Simulation summary

formula & system & functional & remark & most stable charge state for E$_{F}$ at the valence band maximum of orthorhombic Hf$_{0.5}$Zr$_{0.5}$O$_{2}$ [e] & equilibrium defect charge state for E$_{F}$ at the orthorhombic Hf$_{0.5}$Zr$_{0.5}$O$_{2}$ CBM [e] \\
\hline
O interstitial (O_i) near the interface, o-Hf$_{0.5}$Zr$_{0.5}$O$_{2}$(100) on a-Al$_{2}$O$_{3}$ & on the a-Al$_{2}$O$_{3}$ side, 2.4 Å from interface 1, bonds to Al: 4 at charge 0, 3 at charge -2 & TASK & one site in one model; shallow levels aren't counted & 0.00 & -2 \\
O interstitial (O_i) near the interface, o-Hf$_{0.5}$Zr$_{0.5}$O$_{2}$(100) on a-SiO$_{2}$ & on the a-SiO$_{2}$ side, 4.8 Å from interface 1, bonds to Si: 2 at charge 0, 2 at charge -2 & TASK & one site in one model; shallow levels aren't counted; the defect moves or rebonds away from this site; its depth differs with its charge & 0.00 & -2 \\